DFT results

With PBEsol, we obtain for PtCo<sub>3</sub>Fe<sub>3</sub>Mn (P4mm) (under biaxial strain of -1% in the (001) plane) (remark: not the ground state) an out-of-plane strain normal to (001) of 1.164 %.
Calculations on Al<sub>4</sub>Co<sub>5</sub> (I4/mmm) with PBEsol yield a magnetization M of 0.29 μ_B/atom.
With PBEsol+DMFT, we obtain for WV<sub>2</sub>CrN<sub>4</sub> (P-6m2) ([0001] axis strained uniaxially by +1.5%) a largest long-lived d-shell local moment in the paramagnetic state of 0.614 μ_B, a largest equal-time local magnetic moment of any d shell of 2.017 μ_B and a quasiparticle mass renormalization of 1.370.
With HSE06, we obtain for Li<sub>2</sub>SiTeO<sub>6</sub> (R3) an electron band mass of 0.64 m0.
Calculations on TiTaHfCo<sub>6</sub>Si<sub>6</sub> (Fmm2) (pressure: 10 GPa) with PET-OMat-S (machine-learned potential) yield an average volume per atom of 12.4 Å³/atom.
Calculations on ScIr2In (Fm-3m) with SCAN yield a near-Fermi-level density of states (DOS, window half-width ≈ 0.2 eV) of 0.155 states/eV per atom and a mean carrier speed at the Fermi energy of 4.092 10⁵ m/s.
With LDA, we obtain for C<sub>4</sub>H<sub>4</sub>N<sub>6</sub>Te<sub>5</sub> (P2<sub>1</sub>/c) (remark: doubtful: it includes the strain energy of another functional's geometry) an enthalpy of formation of 0.00 eV atom⁻¹.
With HSE06, we obtain for AlLaBaO<sub>4</sub> (Imma) a density ρ of 5.520 g/cm3, an average nearest-neighbour interatomic distance of 2.103 Å, a unit-cell parameter a of 6.385 Å, a unit cell dimension b of 7.365 Å, a lattice parameter c of 9.396 Å and an average of the 6 shortest interatomic distances from the La site of 2.394 Å.
With PBEsol, we obtain for MgCu4Sn-type Ni<sub>4</sub>YMg a near-Fermi-level density of states (DOS, window half-width ≈ 0.2 eV) of 0.857 states/eV per atom.
Calculations on AlNi<sub>2</sub>V (P4/mmm) (under biaxial strain of -2% in the (001) plane) with r2SCAN (remark: without LO-TO splitting) yield a highest-frequency Γ mode without LO–TO splitting of 344 cm^-1.
With LC-ωPBE, we obtain for BiScNa<sub>2</sub>Se<sub>2</sub>S<sub>2</sub> (P2/m) an E<sub>onset</sub> (α = 10 μm⁻¹) of 7.685 eV, a spectral reflectance at 589 nm of 12.63 %, an index of refraction at 589 nm of 2.103, an extinction coefficient k at 589 nm of 0.000, an index of refraction at 193 nm of 2.580 and an extinction coefficient k at 193 nm of 0.000.
With TPSS, we obtain for 4H-Ge (sheared by +4.5% between the [11-20] and [1-100] axes) a ΔE vs. the undeformed cell of 6.915 meV per atom and a shear stress τ of 2.064 GPa.